TM predicts that Ti5Si2Bi in Fmmm has an electronic DOS in a window of about ±0.4 eV centered on the Fermi energy of 1.010 states/eV per atom.